First-principles data

- ordered GeSe$_{0.25}$S$_{0.75}$ in P-1, #2, Cr-on-Ge substitution, ordered alloy, 2i site coordinated by 2 S and 1 Se, mean distance 2.48 Å: r²SCAN+rVV10 Cr–S nearest-neighbour bond length for charge +1 2.36 Å, distance of the Cr atom from the lattice site, charge +1 0.72 Å, Cr–S nearest-neighbour bond length for charge 0 2.40 Å, distance of the Cr atom from the lattice site, charge 0 0.70 Å, Cr–S nearest-neighbour bond length for charge -1 2.48 Å, distance of the Cr atom from the lattice site, charge -1 0.77 Å